Simulation summary

ScV<sub>3</sub>B<sub>8</sub> (scandium vanadium boride) [P6/mmm]; GGA-PBEsol (remark: without LO-TO splitting); maximum zone-center phonon frequency (no LO-TO splitting): 918 1/cm
intermetallic CaScLi<sub>2</sub>Ga<sub>2</sub> [P-3m1], biaxially strained by +4.5% in the (0001) plane; HSE (remark: without LO-TO splitting); maximum zone-center phonon frequency (no LO-TO splitting): 341 1/cm
TiZrV<sub>2</sub>Si<sub>2</sub> (titanium zirconium vanadium silicide) [I4mm]; GGA-PBEsol (remark: without LO-TO splitting); maximum zone-center phonon frequency (no LO-TO splitting): 400 1/cm
intermetallic Ba<sub>4</sub>Zn [I4/m]; PET-OMat-S (machine-learned potential) (remark: without LO-TO splitting); maximum zone-center phonon frequency (no LO-TO splitting): 90 1/cm
SnO2 [P3221]; GGA-PBEsol (remark: without LO-TO splitting); maximum zone-center phonon frequency (no LO-TO splitting): 751 1/cm [lab value: SnO2 (rutile, P42/mnm): highest zone-centre phonon = 776 cm⁻¹ (single crystal, B2g, Raman)]
beta-HfMo2O8 [C2/c], -2% biaxial strain in the (001) plane; GGA-PBEsol (remark: without LO-TO splitting); maximum zone-center phonon frequency (no LO-TO splitting): 1005 1/cm
intermetallic HfTiZn [P4/nmm]; PET-OMAD-S (machine-learned potential) (remark: without LO-TO splitting); maximum zone-center phonon frequency (no LO-TO splitting): 261 1/cm
SnGe [Imm2]; GGA-PBEsol (remark: without LO-TO splitting); maximum zone-center phonon frequency (no LO-TO splitting): 259 1/cm